| Crystal | Case | Theory | Remark | Bader charge of Ta (ground state) [e] | Bader charge of Ta (with the core hole, counting its charge) [e] | Range of the initial-state Ta 4f7/2 shifts over the like atoms (highest less lowest) [eV] |
|---|---|---|---|---|---|---|
| bare θ-TaN(0001), ending in Ta | surface Ta atom (bonded to 3 N, and to 2 O of the adsorbate; level with the adsorbate-free surface's top heavy atom; one of 3 alike) beside reacted RuO4 (split into Ru (on Ta) and 4 × O (on Ta)), coverage 1.12 per nm² | r²SCAN on r²SCAN+rVV10 geometries | the surface is metastable, as it has a lower form; other products may be lower | 1.55 | 0.99 | 0.12 |